Cl$_{10}$PtY$_6$ (P$\bar{1}$, triclinic) by r2SCAN+rVV10 => calculated energy gap 0.73 eV
AlTa2CS2 (P63/mmc) by r2SCAN+rVV10 => crystal density 8.85 g/cc, formation energy ΔE$_{cp}$ relative to the most competing phases 268 meV atom⁻¹, cohesive energy 6.47 eV atom⁻¹, DOS at the Fermi level 0.30 per eV per atom
Ag$_2$Pt (Cmcm, orthorhombic), (001)-oriented surface by r2SCAN+rVV10 => vacuum work function 4.83 eV
Bi$_6$MoNa$_5$Rb$_{12}$ (P$\bar{6}$2m, hexagonal) by r2SCAN+rVV10 => calculated energy gap 0.00 eV
As$_2$CoFe$_4$Se$_2$ (Cm, monoclinic) by r2SCAN => magnetic moment per atom 1.45 Bohr magnetons per atom
BiSbTe (Pnma, orthorhombic) by r2SCAN+rVV10 => shear modulus μ 18 GPa, elastic modulus (E) 45 GPa
SnCl4 (P21/c) by r2SCAN+rVV10 => magnetic moment per atom 0.00 Bohr magnetons per atom
Na5WSbSe8 (C2) by r2SCAN+rVV10 => formation energy from the elements -0.82 eV atom⁻¹